Calculated properties

- Nb2SiTe4 in P21/c, temperature: 600, bands: hse06, carriers: electrons, doping: 19: phonons at Γ and the response to a field (r2SCAN+rVV10) DC dielectric constant specified in the AMSET settings 17.7, effective energy of the polar optical phonons 33 meV
- RbRaYWO6 in F-43m, temperature: 900, bands: hse06, carriers: electrons, doping: 19: phonons at Γ and the response to a field (r2SCAN) DC dielectric constant specified in the AMSET settings 32.2, effective energy of the polar optical phonons 69 meV
- GaGe2SbTe6 in P312: phonons at Γ and the response to a field (r2SCAN+rVV10) DC dielectric constant specified in the AMSET settings 31.4, effective energy of the polar optical phonons 16 meV
- BiGeTe3 in P-31m, temperature: 900, bands: hse06, carriers: holes, doping: 19: phonons at Γ and the response to a field (r2SCAN+rVV10) DC dielectric constant specified in the AMSET settings 28.4, effective energy of the polar optical phonons 14 meV
- Cu3AgO2 in R-3m, temperature: 900, bands: hse06, carriers: electrons, doping: 19: phonons at Γ and the response to a field (r2SCAN+U) DC dielectric constant specified in the AMSET settings 8.4, effective energy of the polar optical phonons 24 meV
- Cd3MgSb8 in C222, temperature: 600, bands: hse06, carriers: holes, doping: 19: phonons at Γ and the response to a field (r2SCAN+rVV10) DC dielectric constant specified in the AMSET settings 23.0, effective energy of the polar optical phonons 11 meV
- rock-salt PbTe, temperature: 300, bands: hse06, carriers: holes, doping: 19: phonons at Γ and the response to a field (r2SCAN+rVV10) DC dielectric constant specified in the AMSET settings 275.4, effective energy of the polar optical phonons 15 meV
- sulvanite-type VCu3Te4 in P-43m, temperature: 300, bands: hse06, carriers: electrons, doping: 19: phonons at Γ and the response to a field (r2SCAN+rVV10) DC dielectric constant specified in the AMSET settings 11.4, effective energy of the polar optical phonons 13 meV
- ZnCd2HgMg4Sb16 in I222, temperature: 600, bands: hse06, carriers: holes, doping: 19: phonons at Γ and the response to a field (r2SCAN+rVV10) DC dielectric constant specified in the AMSET settings 23.1, effective energy of the polar optical phonons 10 meV
- CdGeO3 perovskite in Pnma, temperature: 300, bands: hse06, carriers: electrons, doping: 19: phonons at Γ and the response to a field (r2SCAN) DC dielectric constant specified in the AMSET settings 19.4, effective energy of the polar optical phonons 67 meV
- HgAsP in Pna21, temperature: 900, bands: hse06, carriers: electrons, doping: 19: phonons at Γ and the response to a field (r2SCAN) DC dielectric constant specified in the AMSET settings 18.1, effective energy of the polar optical phonons 9 meV
- ZrCuTlSe3 in Cmcm, temperature: 900, bands: hse06, carriers: holes, doping: 19: phonons at Γ and the response to a field (r2SCAN) DC dielectric constant specified in the AMSET settings 59.4, effective energy of the polar optical phonons 18 meV
- half-Heusler NiTiGe, temperature: 300, bands: hse06, carriers: holes, doping: 19: phonons at Γ and the response to a field (r2SCAN) DC dielectric constant specified in the AMSET settings 26.3, effective energy of the polar optical phonons 40 meV
- TaAu3Te4 in P-43m, temperature: 300, bands: hse06, carriers: holes, doping: 19: phonons at Γ and the response to a field (r2SCAN+rVV10) DC dielectric constant specified in the AMSET settings 10.6, effective energy of the polar optical phonons 9 meV
- BaCaSn in Pnma, temperature: 600, bands: hse06, carriers: electrons, doping: 19: phonons at Γ and the response to a field (r2SCAN) DC dielectric constant specified in the AMSET settings 26.0, effective energy of the polar optical phonons 15 meV
- Au4Ba8AsP3 in Pm-3m, temperature: 600, bands: hse06, carriers: holes, doping: 19: phonons at Γ and the response to a field (r2SCAN+rVV10) DC dielectric constant specified in the AMSET settings 31.1, effective energy of the polar optical phonons 24 meV
- Sn3As4 in P-43m, temperature: 900, bands: hse06, carriers: holes, doping: 19: phonons at Γ and the response to a field (r2SCAN+rVV10) DC dielectric constant specified in the AMSET settings 17.2, effective energy of the polar optical phonons 25 meV
- Mo2OsTe4 in P-1, temperature: 600, bands: hse06, carriers: electrons, doping: 19: phonons at Γ and the response to a field (r2SCAN+rVV10) DC dielectric constant specified in the AMSET settings 18.6, effective energy of the polar optical phonons 21 meV
- BiLiSe2 in R-3m, temperature: 300, bands: hse06, carriers: holes, doping: 19: phonons at Γ and the response to a field (r2SCAN) DC dielectric constant specified in the AMSET settings 141.2, effective energy of the polar optical phonons 27 meV
- ScCuBaS3 in Cmcm: phonons at Γ and the response to a field (r2SCAN) DC dielectric constant specified in the AMSET settings 17.5, effective energy of the polar optical phonons 34 meV
- chalcopyrite GaAgTe2, temperature: 600, bands: hse06, carriers: holes, doping: 19: phonons at Γ and the response to a field (r2SCAN+rVV10) DC dielectric constant specified in the AMSET settings 12.0, effective energy of the polar optical phonons 23 meV
- NiCs2Te2 in Pbam, temperature: 600, bands: hse06, carriers: electrons, doping: 21: phonons at Γ and the response to a field (r2SCAN+rVV10) DC dielectric constant specified in the AMSET settings 9.6, effective energy of the polar optical phonons 10 meV
- ScAuS2 in R-3m, temperature: 600, bands: hse06, carriers: holes, doping: 19: phonons at Γ and the response to a field (r2SCAN) DC dielectric constant specified in the AMSET settings 12.1, effective energy of the polar optical phonons 41 meV
- ZnCs2O2 in Ibam, temperature: 900, bands: hse06, carriers: electrons, doping: 19: phonons at Γ and the response to a field (r2SCAN) DC dielectric constant specified in the AMSET settings 13.7, effective energy of the polar optical phonons 29 meV
- TaNaSe2 in P63/mmc, temperature: 300, bands: hse06, carriers: holes, doping: 19: phonons at Γ and the response to a field (r2SCAN) DC dielectric constant specified in the AMSET settings 12.7, effective energy of the polar optical phonons 28 meV
- InZnHgCuTe4 in I-4, temperature: 900, bands: hse06, carriers: holes, doping: 19: phonons at Γ and the response to a field (r2SCAN) DC dielectric constant specified in the AMSET settings 15.3, effective energy of the polar optical phonons 14 meV
- AuZnAgSiTe4 in I-4, temperature: 300, bands: hse06, carriers: electrons, doping: 19: phonons at Γ and the response to a field (r2SCAN+rVV10) DC dielectric constant specified in the AMSET settings 14.1, effective energy of the polar optical phonons 11 meV
- Ga2Te5 in Cmc21: phonons at Γ and the response to a field (r2SCAN+rVV10) DC dielectric constant specified in the AMSET settings 37.8, effective energy of the polar optical phonons 17 meV
- ZnCdAs4 in F222, temperature: 900, bands: hse06, carriers: holes, doping: 19: phonons at Γ and the response to a field (r2SCAN+rVV10) DC dielectric constant specified in the AMSET settings 18.6, effective energy of the polar optical phonons 15 meV
- Al3GaAs4 in P-43m: phonons at Γ and the response to a field (r2SCAN) DC dielectric constant specified in the AMSET settings 11.0, effective energy of the polar optical phonons 44 meV
- SnGeTe2 in Pmc21: phonons at Γ and the response to a field (r2SCAN) DC dielectric constant specified in the AMSET settings 23.0, effective energy of the polar optical phonons 14 meV
- HgS in Pnma, temperature: 900, bands: hse06, carriers: electrons, doping: 19: phonons at Γ and the response to a field (r2SCAN+rVV10) DC dielectric constant specified in the AMSET settings 23.3, effective energy of the polar optical phonons 19 meV